Relaxed structures from a DFT study of the reaction Ir(CH2CHCH2)(CO)3* → Ir(CH2CHCH2)(CO)2* + CO* on Ir(111) precovered with 5.6 NH per nm²

They can include metastable forms and reference structures, such as a clean host or a free molecule. Learned potentials proposed many of the starting structures, and made any amorphous part.

A slab (H9Ir150N9), relaxed in rev-vdW-DF2 with the first 100 atoms held:
168
Lattice="13.643 0 0 -6.8215 11.8152 0 0 0 30" pbc="T T F"
Ir 1.364 0.788 6
Ir 4.093 0.788 6
Ir 6.821 0.788 6
Ir 9.55 0.788 6
Ir 12.279 0.788 6
Ir 0 3.151 6
Ir 2.729 3.151 6
Ir 5.457 3.151 6
Ir 8.186 3.151 6
Ir 10.914 3.151 6
Ir -1.364 5.514 6
Ir 1.364 5.514 6
Ir 4.093 5.514 6
Ir 6.822 5.514 6
Ir 9.55 5.514 6
Ir -2.729 7.877 6
Ir 0 7.877 6
Ir 2.729 7.877 6
Ir 5.457 7.877 6
Ir 8.186 7.877 6
Ir -4.093 10.24 6
Ir -1.364 10.24 6
Ir 1.364 10.24 6
Ir 4.093 10.24 6
Ir 6.822 10.24 6
Ir 0 0 8.228
Ir 2.729 0 8.228
Ir 5.457 0 8.228
Ir 8.186 0 8.228
Ir 10.914 0 8.228
Ir -1.364 2.363 8.228
Ir 1.364 2.363 8.228
Ir 4.093 2.363 8.228
Ir 6.822 2.363 8.228
Ir 9.55 2.363 8.228
Ir -2.729 4.726 8.228
Ir 0 4.726 8.228
Ir 2.729 4.726 8.228
Ir 5.457 4.726 8.228
Ir 8.186 4.726 8.228
Ir -4.093 7.089 8.228
Ir -1.364 7.089 8.228
Ir 1.364 7.089 8.228
Ir 4.093 7.089 8.228
Ir 6.821 7.089 8.228
Ir -5.457 9.452 8.228
Ir -2.729 9.452 8.228
Ir 0 9.452 8.228
Ir 2.729 9.452 8.228
Ir 5.457 9.452 8.228
Ir 0 1.575 10.456
Ir 2.729 1.575 10.456
Ir 5.457 1.575 10.456
Ir 8.186 1.575 10.456
Ir 10.914 1.575 10.456
Ir -1.364 3.938 10.456
Ir 1.364 3.938 10.456
Ir 4.093 3.938 10.456
Ir 6.822 3.938 10.456
Ir 9.55 3.938 10.456
Ir -2.729 6.301 10.456
Ir 0 6.301 10.456
Ir 2.729 6.301 10.456
Ir 5.457 6.301 10.456
Ir 8.186 6.301 10.456
Ir -4.093 8.665 10.456
Ir -1.364 8.665 10.456
Ir 1.364 8.665 10.456
Ir 4.093 8.665 10.456
Ir 6.821 8.665 10.456
Ir -5.457 11.027 10.456
Ir -2.729 11.027 10.456
Ir 0 11.027 10.456
Ir 2.729 11.027 10.456
Ir 5.457 11.027 10.456
Ir 1.364 0.788 12.684
Ir 4.093 0.788 12.684
Ir 6.821 0.788 12.684
Ir 9.55 0.788 12.684
Ir 12.279 0.788 12.684
Ir 0 3.151 12.684
Ir 2.729 3.151 12.684
Ir 5.457 3.151 12.684
Ir 8.186 3.151 12.684
Ir 10.914 3.151 12.684
Ir -1.364 5.514 12.684
Ir 1.364 5.514 12.684
Ir 4.093 5.514 12.684
Ir 6.822 5.514 12.684
Ir 9.55 5.514 12.684
Ir -2.729 7.877 12.684
Ir 0 7.877 12.684
Ir 2.729 7.877 12.684
Ir 5.457 7.877 12.684
Ir 8.186 7.877 12.684
Ir -4.093 10.24 12.684
Ir -1.364 10.24 12.684
Ir 1.364 10.24 12.684
Ir 4.093 10.24 12.684
Ir 6.822 10.24 12.684
Ir 0.001 0.009 14.894
Ir 2.735 -0.001 14.943
Ir -1.35 2.372 14.911
Ir 1.373 2.364 14.899
Ir 4.084 2.361 14.924
Ir 6.808 2.364 14.912
Ir 9.552 2.362 14.883
Ir -2.728 4.725 14.871
Ir 0.009 4.722 14.901
Ir 2.728 4.73 14.946
Ir 5.457 4.727 14.851
Ir 8.169 4.732 14.911
Ir -4.086 7.093 14.919
Ir -1.351 7.087 14.929
Ir 1.359 7.083 14.899
Ir 6.822 7.092 14.895
Ir -5.45 9.441 14.909
Ir 0.003 9.443 14.911
Ir 2.729 9.445 14.879
Ir 5.457 9.441 14.921
Ir -2.725 9.457 14.871
Ir -1.372 11.811 14.887
Ir 1.369 11.812 14.88
Ir 4.108 11.81 14.893
Ir 4.109 7.066 14.962
Ir 5.513 1.53 17.144
Ir -0.039 1.601 17.114
Ir 8.181 1.561 17.068
Ir 10.923 1.563 17.068
Ir 9.505 3.893 17.071
Ir 4.145 3.963 17.086
Ir -2.777 6.257 17.125
Ir 8.254 6.279 17.143
Ir -4.032 8.649 17.107
Ir -1.319 8.695 17.133
Ir 4.052 8.697 17.12
Ir -5.507 11.006 17.114
Ir 0.091 11.017 17.067
Ir 2.745 11.093 17.066
Ir 2.725 1.561 17.234
Ir -1.453 3.886 17.162
Ir 1.393 3.887 17.214
Ir 6.877 3.859 17.181
Ir 1.326 8.718 17.172
Ir 6.813 8.673 17.213
Ir -2.73 11.009 17.235
Ir 5.404 11.044 17.155
Ir -0.06 6.326 17.279
Ir 2.745 6.329 17.256
Ir 5.453 6.299 17.27
N 5.485 4.611 18.427
N -1.497 5.45 18.434
N 1.363 5.478 18.441
N 6.934 7.072 18.426
N 2.713 8.001 18.437
N -2.693 9.368 18.441
N 6.782 10.304 18.437
N 4.17 0.809 18.452
N 1.283 2.294 18.463
H 4.179 0.797 19.477
H 1.262 2.3 19.489
H 5.492 4.588 19.451
H -1.52 5.458 19.458
H 1.362 5.457 19.467
H 6.944 7.062 19.451
H 2.722 8.012 19.461
H -2.685 9.343 19.465
H 6.779 10.308 19.461
